DFT results

Co2PdRhO6 (R3) by r2SCAN+U and HSE06 → electronic dielectric constant 10.7, ionic dielectric constant ε_ion 2.92, refr. index 3.27, birefringence δ 0.227, normal-incidence reflectance below the band gap 0.282, electronic polarisability 18.2 Å³ per formula unit
double perovskite Nd2CoMnO6 by r2SCAN+U → specific heat c_v at 298 K 0.396 J/(g K)
CuMn2InSe4 (I-42m) by r2SCAN+rVV10 (remark: without LO-TO splitting) → highest phonon wavenumber at q = 0 (without LO–TO splitting) 233 cm⁻¹
ordered Na2AgAs0.5P0.5 (Amm2), calculated at 300 K by r²SCAN → percentage ratio of third-order to harmonic forces under classical thermal sampling 24, % of heat-carrying phonon scattering from 4ph processes 13, tunnelling contribution as a percentage of thermal conductivity 15
Ag2AuAsS4 (I-4), p-type transport by r2SCAN + spin-orbit coupling (remark: The undoped crystal's own electrons and holes change the coefficient by 10 μV/K or more up to 10¹⁸ per cm³ at 300 K, up to 10¹⁹ at 600 K and up to 10²⁰ at 900 K, and the second set's often at heavier doping and lower temperature too. Those values, of which some even have their sign reversed, hang on the gap, and on giving electrons and holes the same relaxation time. r2SCAN usually makes a gap too narrow. HSE06 gives these bands a gap of 0.83 eV) → Seebeck coefficient at 600 K and a carrier concentration of 1e+18 cm⁻³ -100 μV/K, Seebeck coefficient at 600 K and a carrier concentration of 1e+19 cm⁻³ 173 μV/K, Seebeck coefficient at 600 K and a carrier concentration of 1e+20 cm⁻³ 341 μV/K, Seebeck coefficient at 600 K and a carrier concentration of 1e+21 cm⁻³ 170 μV/K
LaAgO2 (R-3m), holes by HSE06 + spin-orbit coupling → Seebeck coefficient at 600 K and a carrier concentration of 1e+18 cm⁻³ 830 μV/K, Seebeck coefficient at 600 K and a carrier concentration of 1e+19 cm⁻³ 632 μV/K, Seebeck coefficient at 600 K and a carrier concentration of 1e+20 cm⁻³ 433 μV/K, Seebeck coefficient at 600 K and a carrier concentration of 1e+21 cm⁻³ 235 μV/K
ordered Cd0.5Zn0.5Te0.5Se0.5 (R3m) by r2SCAN+rVV10 → one-dimensional r.m.s. amplitude of vibration of cadmium atoms at 0 K 0.047 Å, one-dimensional r.m.s. amplitude of vibration of zinc atoms at 0 K 0.050 Å, one-dimensional r.m.s. amplitude of vibration of tellurium atoms at 0 K 0.040 Å, one-dimensional r.m.s. amplitude of vibration of selenium atoms at 0 K 0.045 Å
Li8N2Se (I41md), N 1s core level, reference: TiN, in space group 225 by r²SCAN → core-electron binding energy (CEBE) measured from the VB top 394.45 eV, core-level shift -2.72 eV, initial-state shift -3.58 eV, core-level shift due to final-state effects 0.86 eV
BaPt (P63/mmc) by r²SCAN → average vibrational frequency of the barium atoms 82 cm⁻¹, average vibrational frequency of the platinum atoms 75 cm⁻¹
ordered Cr2Se1.5S1.5 (R3), calculated at 600 K by r²SCAN → grain-interior phonon thermal conductivity parallel to a at 100 nm grain size 3.5 W/m·K, intragranular κ_lat along the b axis (grain size 100 nm) 3.5 W/m·K, lattice thermal conductivity along the c axis within a single 100 nm grain 2.2 W/m·K
ordered In0.5Ga0.5F2 (C2/c), p-type transport by HSE06 + spin-orbit coupling → Seebeck coefficient at 900 K and a carrier concentration of 1e+18 cm⁻³ 671 μV/K, Seebeck coefficient at 900 K and a carrier concentration of 1e+19 cm⁻³ 473 μV/K, Seebeck coefficient at 900 K and a carrier concentration of 1e+20 cm⁻³ 276 μV/K, Seebeck coefficient at 900 K and a carrier concentration of 1e+21 cm⁻³ 92 μV/K
Cu2F5 (C2/c), calculated at 300 K by r²SCAN → grain-interior phonon thermal conductivity parallel to a at 100 nm grain size 2.7 W/m·K, intragranular κ_lat along the b axis (grain size 100 nm) 4.0 W/m·K, lattice thermal conductivity along the c axis within a single 100 nm grain 5.5 W/m·K